We ran PBEsol ΔSCF on r²SCAN+rVV10 geometries on a C atom (in C7H11HfN; bonded to H, 2 C and Hf; one of 5 alike) of the adsorbed product of the step O-H* + O-Hf(C5H5)(NMe2)2* → (O)2Hf(C5H5)(NMe2)* + HNMe2 (earlier: HfCp(NMe2)3 binds at O-H and loses NMe2 as HNMe2) on amorphous HfO₂ with a surface OH density of 6.7 nm⁻² (coverage 0.84 per nm²) (remark: not checked against measurements; one small patch, and a learned potential made the glass; the product may have lower forms) and found that its BE(C 1s) − BE(C 1s of C bonded to H, 2 C and Hf in gaseous HfCp(NMe2)3) is -0.79 eV. We ran r²SCAN ΔSCF on r²SCAN+rVV10 geometries on a C atom (in C5H9N2, which has no bond to the surface; bonded to 3 H and N; C-N 1.45 Å) of reacted 1,3-dimethylimidazol-2-ylidene (turned into C5H9N2 (with H from the slab, with no bond to the surface)) on a-SiO₂ carrying 2.1 trimethylsilyloxy groups and 2.1 OH per square nanometre (coverage 0.69 per nm²) (remark: not checked against measurements; one small patch, and a learned potential made the glass; the surface is metastable, as it has a lower form; other products may be lower) and found that its core-level C 1s binding-energy shift (relative to C bonded to 3 H and N in gaseous IMe) is 0.60 eV, its initial-state part of the C 1s shift (relative to C bonded to 3 H and N in gaseous IMe) is 1.42 eV and its final-state (screening) part of the C 1s shift (relative to C bonded to 3 H and N in gaseous IMe) is -0.82 eV. When a C atom (in C8H13Pt; bonded to 3 H and C) of the adsorbed product of the step Pt(MeCp)Me3 → Pt(MeCp)Me2* + Me* on bare Rh(111) (coverage 1.01 per nm²) is calculated with r²SCAN ΔSCF on r²SCAN+rVV10 geometries (remark: not checked against measurements; the product may have lower forms), the core-level C 1s binding-energy shift (relative to C bonded to 3 H and C in gaseous Pt(MeCp)Me3, after adding the adsorbate-free surface's work function) is -1.13 eV, the initial-state part of the C 1s shift (relative to C bonded to 3 H and C in gaseous Pt(MeCp)Me3, after adding the adsorbate-free surface's work function) is 1.03 eV and the final-state (screening) part of the C 1s shift (relative to C bonded to 3 H and C in gaseous Pt(MeCp)Me3, after adding the adsorbate-free surface's work function) is -2.16 eV. We ran RPBE ΔSCF on r²SCAN+rVV10 geometries on a C atom (in CH3; bonded to 3 H, and to 3 W of the surface; one of 3 alike) of the adsorbed product of the step AlMe* → Al* + Me* (earlier: AlMe3 monomer dissociates at its bond to Me, then the fragment gives Me to the face) on bare W(110) surface (coverage 0.88 per nm²) (remark: not checked against measurements; the product may have lower forms) and found that its C 1s CLS (reference: C bonded to 3 H and Al in TMAl gas, WF of the adsorbate-free surface added) is -0.27 eV. We ran r²SCAN ΔSCF on r²SCAN+rVV10 geometries on a C atom (bonded to H and 3 F) of intact adsorbed CHF3 on pristine (101) facet of anatase TiO₂ (coverage 0.86 per nm²) (remark: not checked against measurements) and found that its ΔBE(C 1s) vs. C bonded to H and 3 F in CHF₃(g) is -1.28 eV, its initial-state term of the C 1s core-level binding-energy shift relative to C with one H and 3 F neighbours in gaseous CHF₃ is 0.22 eV and its final-state (screening) contribution to the C 1s binding-energy shift relative to C bonded to H and 3 F in gaseous CHF₃ is -1.50 eV. We ran HSE06 ΔSCF on r²SCAN+rVV10 geometries on a C atom (in C5HF6O2; bonded to O and 2 C; one of 2 alike) of reacted hexafluoroacetylacetone (enol) (split into C5HF6O2 (on Zn) and H (on O)) on ZnO(101̄0) (wurtzite), hydroxylated, with 3.0 terminal OH/nm², 3.0 bridging OH/nm² and 3.0 H₂O/nm² (coverage 0.75 per nm²) (remark: not checked against measurements; other products may be lower; less sure, as electrons probably drifted into a level that the hole pulls down) and found that its core-level C 1s binding-energy shift (relative to C bonded to O and 2 C in gaseous Hhfac, a mean over 2 such atoms) is -2.08 eV. We ran PBEsol ΔSCF on r²SCAN+rVV10 geometries on a C atom (bonded to 2 H, N and C; one of 6 alike) of intact adsorbed Ta(NtBu)(NEt2)3 on bare C54-phase TiSi₂(001) (coverage 0.64 per nm²) (remark: not checked against measurements; the thin slab distorts; the surface is metastable, as it has a lower form; partly dissociated, with a bond stretched by over 18%; at best metastable, as a reacted form is lower; a bond of the surface opens) and found that its core-level C 1s binding-energy shift (relative to C bonded to 2 H, N and C in gaseous Ta(NtBu)(NEt2)3, a mean over 6 such atoms, after adding the adsorbate-free surface's work function) is -1.41 eV. When a C–W defect pair (C_O–W_Hf) in ordered Hf₀.₅Zr₀.₅O₂ (space group No. 7) (polar orthorhombic phase, Hf and Zr in alternate (001) planes, charge 0, on the O site with 2 Hf at 2.04 to 2.13 Å and 1 Zr at 2.17 Å, atom: C with 1 W at 1.78 Å, 1 Hf at 2.28 Å and 1 Zr at 2.31 Å, part of the defect) is calculated with PBEsol ΔSCF on r²SCAN geometries (remark: such values missed their lab check), the C 1s XPS chemical shift vs. C on the O site (q = -2) is 1.65 eV.